formula & space group & system & functional & remark & result \\
\hline
RbNa2Ce3S6 & C2/m & - & HSE03 & - & largest spin moment on one atom 0.982 μB; energy of mixing from RbCeS2 and NaCeS2 in the R-3m structure 29.93 meV/atom \\
MgIn2SnAs4 & I-42m & +1.5% biaxial strain in the (001) plane & r2SCAN meta-GGA & - & energy relative to the unstrained cell 2.772 meV/atom; mean in-plane stress, positive in tension 1.039 GPa \\
Al3 Ge2 Mg3 Pd1 & P-62m & - & PET-MAD-S 1.6 (machine-learned potential) & - & elastic constant C44 36.25 GPa; Poisson's ratio (Hill average) 0.282; longitudinal speed of sound in a polycrystal 5.261 km/s; transverse speed of sound in a polycrystal 2.900 km/s; elastic Debye temperature 370.5 K \\
Ta4Pt & Fmmm & - & r2SCAN+D3(BJ)+SOC & - & calculated band gap 0.00 eV \\
Cd3 S1 Se4 Sn2 & Imm2 & - & r2SCAN meta-GGA & without LO-TO splitting & highest zone-center phonon frequency 293 cm⁻¹ \\
Al1 Ga1 O6 Zn3 & R3m & - & GGA-PBEsol & - & formation energy -1.87 eV per atom \\
Ag1 Al1 Co2 & P3m1 & uniaxial strain ∥ [1-100]: +2%, transverse dimensions constant & EAM (force field) & without LO-TO splitting & highest zone-center phonon frequency 287 cm⁻¹ \\
Al3AsSb2 & P63mc & - & PET-OMat-S (machine-learned potential) & - & volume 27.9 Å³ per atom \\
ordered Sn0.5Ge0.4Si0.1 & R3m & - & GGA-PBEsol & - & volume 28.4 Å³ per atom \\
P1 Pt1 Sr1 & P-6m2 & - & HISS & - & calculated band gap 0.00 eV \\
Ba2 Ca1 S3 Se1 Sn1 & Pm & - & r2SCAN meta-GGA & - & calculated band gap 1.79 eV \\
Br6 Lu1 Rb1 Zn1 & P312 & - & r2SCAN meta-GGA & - & density 4.154 g/cm³; mean distance to the nearest neighbour 2.739 Å; lattice constant a 6.948 Å; lattice constant c 7.700 Å; mean distance from the Lu site to its 6 nearest neighbours 2.745 Å \\